DFT results

formula & symmetry & system & functional & remark & substitution energy [eV] \\
\hline
Hf$_{4}$Co$_{7}$Ge$_{6}$ & Im-3m, cubic & point defect $\mathrm{W_{Hf}}$, 1 of 8 replaced & PBEsol & - & 2.8 \\
MgCd$_{2}$Zn$_{3}$O$_{6}$ & Pm, monoclinic & point defect $\mathrm{Hg_{Cd}}$ (site 1 of 2), 1 of 4 replaced & optB88-vdW & doubtful: it includes the strain energy of another functional's geometry & 1.8 \\
BaCd$_{2}$ & Imma, orthorhombic & point defect $\mathrm{Rb_{Ba}}$, 1 of 8 replaced & vdW-DF3-opt1 & doubtful: it includes the strain energy of another functional's geometry & 1.0 \\
TaMo$_{3}$Ge$_{4}$Si$_{4}$ & Pm, monoclinic & point defect $\mathrm{Ga_{Si}}$ (next to 3 Ge, 3 Mo, 2 Si and 2 Ta), 1 of 8 replaced & optPBE-vdW & doubtful: it includes the strain energy of another functional's geometry & 0.7 \\
Ga$_{7}$N$_{3}$As$_{4}$ & R3, rhombohedral & point defect $\mathrm{O_{N}}$, 1 of 6 replaced & r²SCAN & - & -1.2 \\
Heusler MnCo2Si & Fm-3m & As substituting for Mn, 1 in 8 & r²SCAN & - & 1.7 \\
RuCo$_{2}$NiAl$_{4}$ & P4/mmm, tetragonal & point defect $\mathrm{Mn_{Ru}}$, 1 of 4 replaced & r²SCAN & doubtful: the cells may be in different spin or electronic states, so their differences needn't come from the stated change & 0.6 \\
AuCu2Zn & I4/mmm & In substituting for Au, 1 in 8 & HSE06 & doubtful & 0.6 \\
Ga$_{2}$SnBi$_{2}$ & I4/mmm, tetragonal & point defect $\mathrm{Ge_{Sn}}$, 1 of 5 replaced & MACE-MPA-0 (machine-learned potential) & - & 0.3 \\
Ba$_{2}$Pd$_{3}$AuIn$_{4}$ & C222, orthorhombic & point defect $\mathrm{Sr_{Ba}}$, 1 of 6 replaced & PBEsol & - & 0.0 \\
L12 PdCu$_{3}$ & - & point defect $\mathrm{Cr_{Pd}}$, 1 of 8 replaced & AM05 & doubtful: it includes the strain energy of another functional's geometry & 1.6 \\
Cu2B2S3Se & C2 & Pt substituting for Cu, 1 in 8 & r²SCAN & - & 1.6 \\
HfPd$_{9}$Zn$_{2}$ & P4/mmm, tetragonal & point defect $\mathrm{Au_{Pd}}$ (site 3 of 4), 1 of 18 replaced & MACE-MPA-0 (machine-learned potential) & - & -0.1 \\
Ta2AlC MAX phase & P63/mmc & Co substituting for Al, 1 in 8 & PBEsol & - & 1.5 \\
enargite-type Cu$_{3}$PSe$_{4}$ & - & point defect $\mathrm{Te_{P}}$, 1 of 4 replaced & HSE06 & doubtful: it includes the strain energy of another functional's geometry & 1.9 \\
Mn$_{2}$FeGaC & P2/m, monoclinic & point defect $\mathrm{Ge_{C}}$, 1 of 6 replaced & PBEsol & - & 4.0 \\
Ti$_{4}$As$_{3}$ & I-43d, cubic & point defect $\mathrm{Si_{As}}$, 1 of 12 replaced & LDA & doubtful: it includes the strain energy of another functional's geometry & 0.6 \\
C & Fd-3m, cubic & point defect $\mathrm{Sb_{C}}$, 1 of 32 replaced & PBEsol & - & 14.0 \\
Cu$_{2}$CdSnTe$_{4}$ & I-42m, tetragonal & point defect $\mathrm{Mg_{Cu}}$, 1 of 8 replaced & PBEsol & - & -0.9 \\
SrMn$_{2}$Sb$_{2}$ & P-3m1, trigonal & point defect $\mathrm{Te_{Sb}}$, 1 of 12 replaced & PBEsol & - & -0.3 \\
Ir$_{2}$AuZn$_{3}$ & P4/mmm, tetragonal & point defect $\mathrm{Al_{Zn}}$ (next to 4 Au, 4 Ir and 6 Zn), 1 of 12 replaced & optB88-vdW & doubtful: it includes the strain energy of another functional's geometry & -1.2 \\
SrScSb & P4/nmm, tetragonal & point defect $\mathrm{Mg_{Sc}}$, 1 of 8 replaced & mBEEF & doubtful: it includes the strain energy of another functional's geometry & 0.7 \\
NaLa$_{2}$TaO$_{6}$ & R3, rhombohedral & point defect $\mathrm{S_{O}}$ (site 1 of 2), 1 of 24 replaced & SevenNet-0 (machine-learned potential) & - & 3.2 \\
Ca$_{2}$RhIr$_{3}$Sn$_{4}$ & C222, orthorhombic & point defect $\mathrm{As_{Sn}}$ (site 2 of 3), 1 of 12 replaced & PBEsol & - & -0.1 \\